Computed values

[HSE06] CuAl5S8 [#216]: calculated band gap = 2.49 eV
[r2SCAN] Ba2Ni [C2/m]: largest atomic moment = 0.37 μB, magnetisation = 0.00 T, size of the spin polarisation at Fermi level = 1 %, lead of parallel spins over the best other order = -11 meV per magnetic atom
[r2SCAN] Ba4Ir2O9 [#164]: shear modulus = 51 GPa, Young's modulus = 129 GPa
[r2SCAN] CoNi7Ge8 [P-1]: magnetic moment = 0.00 μB/atom
[HSE06] monoclinic Gd2SiO5: calculated band gap = 6.52 eV [experimental value: band gap = 5.95 eV (monoclinic, single crystal)]
[an optimally tuned hybrid (PBE-based)] Li4OBr2 [#139]: tuned share of exact exchange at short range = 33.0 %, spread of the Wannier function that it's tuned on = 1.00 Å²
[r2SCAN+rVV10] LaOS [Cmce]: bulk modulus = 97 GPa
[r2SCAN] Nb4Ru (11-20) [#166]: adsorption energy of whole H2O in r2SCAN = -0.79 eV